Computed values

[Sr(C3H2O4)(H2O)6] in aqueous solution (square antiprismatic, singlet, ligand bound by 2 carboxyl O; ligand, in any protonation state: malonate) was studied in ωB97M-V/SMD//B3LYP-D4 with no outer waters, where its WBI(Sr–O_carboxyl) equals 0.06 and its strontium–water Wiberg bond order (WBO) equals 0.05.